First-principles data

Q: What does r²SCAN+rVV10 give for a C atom (bonded to H and 2 C, and to 2 W of the surface) of intact adsorbed hexafluoroacetylacetone (enol) on clean (110) surface of tungsten (adsorbed at a surface density of 0.88 × 10¹⁴ per cm²)?
A: The d(C–H) is 1.08 Å, the lower end of the C–C bond-length range is 1.47 Å, the longest C–C bond length is 1.48 Å, the d$_{min}$(C_ads–W_surf) is 2.42 Å, the maximum C–W bond distance to the substrate is 2.57 Å and the vertical distance above the highest heavy atom of the adsorbate-free surface is 2.1 Å.

Task: estimate the r²SCAN+rVV10 result for a C atom (bonded to H and 2 C) of intact adsorbed benzene on bare NiSi(010), in the setting Pnma, whose b is the shortest axis (coverage 0.89 per nm²) (remark: the thin slab distorts; the surface is metastable, as it has a lower form).
Answer: d(C–H) 1.09 Å, lower end of the C–C bond-length range 1.41 Å, longest C–C bond length 1.42 Å and vertical distance above the highest heavy atom of the adsorbate-free surface 2.1 Å

Q: What does r²SCAN+rVV10 give for a C atom (in C2H6Ga; bonded to 3 H and Ga; one of 2 alike) of reacted GaMe3 (split into C2H6Ga (on O) and CH3 (on Si)) on dried amorphous SiO2, with strained, exposed Si and 1.4 free OH per nm² (coverage 0.69 per nm²) (remark: one small patch, and a learned potential made the glass; the surface is metastable, as it has a lower form; other products may be lower)?
A: The d(C–H) is 1.09 Å, the d(C–Ga) is 1.93 Å and the vertical distance above the highest heavy atom of the adsorbate-free surface is 0.4 Å.

Task: estimate the r²SCAN+rVV10 result for a C atom (bonded to 2 H, C and I) of intact adsorbed EtI on pristine TiN (100) facet (adsorbed at a surface density of 0.86 × 10¹⁴ per cm²).
Answer: d(C–H) 1.09 Å, bond distance R(C–C) 1.51 Å, d(C–I) 2.18 Å and vertical distance above the highest heavy atom of the adsorbate-free surface 3.3 Å

Task: estimate the r²SCAN+rVV10 result for a C atom (bonded to 3 H and Ge; one of 4 alike) of gaseous tetramethylgermane (GeMe4) (molecule in vacuo).
Answer: d(C–H) 1.09 Å and d(C–Ge) 1.95 Å

Task: estimate the r²SCAN+rVV10 result for a C atom (in CH3; bonded to 3 H, and to Si of the surface) of reacted CH2 (turned into CH3 (with H from the slab, on Si)) on dimerized (100) surface of Si$_{0.5}$Ge$_{0.5}$ with (2×1) periodicity and one hydrogen atom adsorbed on each dimer atom (adsorbed at a surface density of 0.82 × 10¹⁴ per cm²) (remark: one random arrangement of the alloy; other products may be lower).
Answer: d(C–H) 1.09 Å, C–Si bond length to the surface 1.88 Å and vertical distance above the highest heavy atom of the adsorbate-free surface 1.8 Å

Q: What does r²SCAN+rVV10 give for a C atom (in C9H17N2Zr; bonded to H, 2 C and Zr; one of 5 alike) of reacted ZrCp(NMe2)3 (split into C9H17N2Zr (on Ir) and C2H6N (on Ir)) on bare Ir(111) (coverage 0.98 per nm²) (remark: other products may be lower)?
A: The d(C–H) is 1.08 Å, the bond distance R(C–C) is 1.41 Å, the d(C–Zr) is 2.58 Å and the vertical distance above the highest heavy atom of the adsorbate-free surface is 4.5 Å.

Task: estimate the r²SCAN+rVV10 result for a C atom (bonded to H and 2 C; the 2nd highest in binding energy of 3 such) of gaseous toluene (molecule in vacuo).
Answer: d(C–H) 1.08 Å and bond distance R(C–C) 1.39 Å

Task: estimate the r²SCAN+rVV10 result for a C atom (bonded to 2 H, C and I) of intact adsorbed EtI on O-covered Mo(110) (0.50 ML, threefold sites, 2×1) (adsorbed at a surface density of 0.89 × 10¹⁴ per cm²).
Answer: d(C–H) 1.09 Å, bond distance R(C–C) 1.50 Å, d(C–I) 2.20 Å and vertical distance above the highest heavy atom of the adsorbate-free surface 2.6 Å

Q: What does r²SCAN+rVV10 give for a C atom (in C4H12NSi; bonded to 3 H and N; one of 2 alike) of reacted SiMe3(NMe2) (split into C4H12NSi (on Al and N) and CH3 (on Al)) on pristine AlN (10$\bar{1}$0) facet (adsorbed at a surface density of 1.08 × 10¹⁴ per cm²) (remark: other products may be lower)?
A: The d(C–H) is 1.09 Å, the d(C–N) is 1.49 Å and the vertical distance above the highest heavy atom of the adsorbate-free surface is 2.5 Å.

Q: What does RPBE give for $\mathrm{C_{N}}$–$\mathrm{H_{i}}$ in h-boron nitride (at the experimental lattice parameters, charge state 0, C_3v symmetry)?
A: The C–H bond length at the defect is 1.111 Å.

Q: What does r²SCAN+rVV10 give for a C atom (bonded to 3 H and C; C-C 1.52 Å; one of 2 alike) of gaseous 1,3-diisopropyltriazene (Htriaz) (molecule in vacuo)?
A: The d(C–H) is 1.09 Å.

Q: What does r²SCAN+rVV10 give for a C atom (in CH3; bonded to 3 H, and to Si of the surface) of reacted AlMe2Cl (split into CH3AlCl2 (with Cl from the slab, with no bond to the surface) and CH3 (on Si)) on 2×1-reconstructed Si(100) slab with both atoms of every dimer singly Cl-terminated (adsorbed at a surface density of 0.85 × 10¹⁴ per cm²) (remark: other products may be lower)?
A: The d(C–H) is 1.09 Å, the C–Si bond length to the surface is 1.89 Å and the vertical distance above the highest heavy atom of the adsorbate-free surface is -0.1 Å.

Task: estimate the r²SCAN+rVV10 result for a C atom (bonded to 2 H, C and Zn) of intact adsorbed ZnEt2 on clean amorphous InGaZnO$_{4}$ (adsorbed at a surface density of 0.86 × 10¹⁴ per cm²) (remark: one small patch, and a learned potential made the glass; at best metastable, as a reacted form is lower).
Answer: d(C–H) 1.09 Å, bond distance R(C–C) 1.53 Å, d(C–Zn) 1.95 Å and vertical distance above the highest heavy atom of the adsorbate-free surface 1.0 Å

Q: What does r²SCAN+rVV10 give for a C atom (bonded to 3 H and C; one of 4 alike) of intact adsorbed SiH3(NiPr2) on hydroxylated monoclinic HfO$_{2}$($\bar{1}$11) surface (2.3 terminal OH/nm², 2.3 bridging OH/nm²) (adsorbed at a surface density of 0.76 × 10¹⁴ per cm²)?
A: The d(C–H) is 1.09 Å, the bond distance R(C–C) is 1.53 Å and the vertical distance above the highest heavy atom of the adsorbate-free surface is 3.1 Å.

Task: estimate the r²SCAN+rVV10 result for a C atom (bonded to 3 H and C; one of 3 alike) of intact adsorbed AlEt3 on pristine NiAl (110) facet (adsorbed at a surface density of 1.08 × 10¹⁴ per cm²).
Answer: d(C–H) 1.09 Å, bond distance R(C–C) 1.53 Å and vertical distance above the highest heavy atom of the adsorbate-free surface 4.6 Å

Q: What does r²SCAN+rVV10 give for a C atom (bonded to 3 H and Al; one of 2 alike) of gaseous isopropoxodimethylaluminium (AlMe2(OiPr)) (isolated molecule)?
A: The d(C–H) is 1.09 Å and the d(C–Al) is 1.94 Å.

Task: estimate the r²SCAN+rVV10 result for a C atom (in C3H9Si; bonded to 3 H and Si; one of 3 alike) of reacted SiMe3Cl (split into C3H9Si (on O) and Cl (with no bond to the surface)) on OH-terminated amorphous Al$_{2}$O$_{3}$ (7.2 OH nm⁻²) (adsorbed at a surface density of 0.90 × 10¹⁴ per cm²) (remark: one small patch, and a learned potential made the glass; the surface is metastable, as it has a lower form; other products may be lower).
Answer: d(C–H) 1.09 Å, d(C–Si) 1.87 Å and vertical distance above the highest heavy atom of the adsorbate-free surface 1.9 Å

Q: What does r²SCAN+rVV10 give for a C atom (in C6H5S; bonded to H and 2 C, and to O of the surface) of reacted PhSH (split into C6H5S (on O and Ru) and H (on Ru)) on (2×2)-O/Ru(0001) (0.25 ML, hcp hollow) (adsorbed at a surface density of 0.99 × 10¹⁴ per cm²) (remark: other products may be lower)?
A: The d(C–H) is 1.11 Å, the lower end of the C–C bond-length range is 1.52 Å, the longest C–C bond length is 1.54 Å, the C–O bond length to the surface is 1.39 Å and the vertical distance above the highest heavy atom of the adsorbate-free surface is 1.4 Å.

Task: estimate the r²SCAN+rVV10 result for a C atom (bonded to 2 H and C, and to Cu of the surface; one of 2 alike) of intact adsorbed C2H4 on clean (111) surface of copper (adsorbed at a surface density of 1.14 × 10¹⁴ per cm²).
Answer: d(C–H) 1.08 Å, bond distance R(C–C) 1.38 Å, C–Cu bond length to the surface 2.19 Å and vertical distance above the highest heavy atom of the adsorbate-free surface 2.3 Å

Task: estimate the r²SCAN+rVV10 result for a C atom (in CH3Zn; bonded to 3 H and Zn) of reacted ZnMe2 (split into CH3Zn (on Rh) and CH3 (on Rh)) on clean (111) surface of rhodium (adsorbed at a surface density of 1.01 × 10¹⁴ per cm²) (remark: other products may be lower).
Answer: d(C–H) 1.09 Å, d(C–Zn) 1.94 Å and vertical distance above the highest heavy atom of the adsorbate-free surface 4.0 Å

Q: What does r²SCAN+rVV10 give for a C atom (bonded to 2 H, N and C) of intact adsorbed BuNH2 on Si$_{3}$N$_{4}$ (amorphous, 4.3 NH$_{2}$ + 4.3 NH per nm²) (adsorbed at a surface density of 0.86 × 10¹⁴ per cm²) (remark: one small patch, and a learned potential made the glass; the surface is metastable, as it has a lower form; a bond of the surface opens)?
A: The d(C–H) is 1.09 Å, the d(C–N) is 1.49 Å, the bond distance R(C–C) is 1.52 Å and the vertical distance above the highest heavy atom of the adsorbate-free surface is 1.0 Å.

Task: estimate the r²SCAN+rVV10 result for a C atom (bonded to 3 H and C; one of 4 alike) of intact adsorbed Hf(NEtMe)4 on ZrO$_{2}$($\bar{1}$11) (monoclinic, clean surface) (adsorbed at a surface density of 0.75 × 10¹⁴ per cm²).
Answer: d(C–H) 1.09 Å, bond distance R(C–C) 1.53 Å and vertical distance above the highest heavy atom of the adsorbate-free surface 5.0 Å

Task: estimate the r²SCAN+rVV10 result for a C atom (bonded to H, 2 C and Ru; C-C 1.41 to 1.42 Å, C-Ru 2.24 Å; one of 6 alike) of gaseous (benzene)(1,3-cyclohexadiene)ruthenium (Ru(C6H6)(chd)) (molecule in vacuo).
Answer: d(C–H) 1.08 Å

Task: estimate the r²SCAN+rVV10 result for a C atom (bonded to H, N and C, and to Si of the surface) of intact adsorbed pyrrole on bare C54-TiSi2(001) (coverage 0.64 per nm²) (remark: the thin slab distorts; the surface is metastable, as it has a lower form).
Answer: d(C–H) 1.10 Å, d(C–N) 1.51 Å, bond distance R(C–C) 1.53 Å, C–Si bond length to the surface 1.96 Å and vertical distance above the highest heavy atom of the adsorbate-free surface 1.9 Å